Crystal	Symmetry	System	Functional	Result
Ba2PtSi	Amm2	Cs substituting for Ba (next to 6 Ba, 3 Pt and 4 Si), 1 in 16	OFR2	density of states within about 0.4 eV of the Fermi level 0.605 states/eV per atom
Mg4Pd5Au	P4/mmm	(101) surface, d_slab = 12.6 Å	GGA-PBEsol	work function 3.90 eV